PBE+D3(BJ) predicts that CuSbPCl (space group P3m1, #156) (remark: doubtful) has a mean electron effective mass of 0.45 electron masses. r2SCAN predicts that B6Sb (space group R-3m) has a mean electron effective mass of 0.21 electron masses. r2SCAN gives a sheet of GeP (+1% biaxial strain in its plane) a mean electron effective mass of 0.26 electron masses. r2SCAN gives a sheet of In4TeSeS2 (+1% uniaxial strain in its plane, at right angles to a shortest lattice vector) a mean electron effective mass of 0.22 electron masses. LDA gives 3R-WS₂ (uniaxial strain ε = +1% along [0001]) a mean electron effective mass of 0.50 electron masses. PBEsol predicts that InGa₅N₆ (space group P3m1, #156) (ε_biax = +3% in the (0001) plane, all other strains zero) has a mean electron effective mass of 0.10 electron masses. PBEsol gives Sn₂GeSi₃N₈ (space group Pm, #6) (+0.75% biaxial strain parallel to (001)) a mean electron effective mass of 0.31 electron masses. revPBE predicts that ScCu2InO4 (space group P2/m) (-0.5% biaxial strain in the (001) plane) has a mean electron effective mass of 0.61 electron masses.